Computed values

- molecular O<sub>2</sub> at an interstitial site in a-Ga-Zn-O (Ga:Zn atomic ratio 5:1): DFT (r2SCAN) (remark: a learned potential made the glass; not checked against measurements, and a related check on crystals missed) standard deviation among sites neighboring voids of the 0/-2 charge-state transition level 0.11 eV, standard deviation among sites neighboring voids of the 0/-1 charge-state transition level 0.23 eV, standard deviation among sites neighboring voids of the -1/-2 charge-state transition level 0.16 eV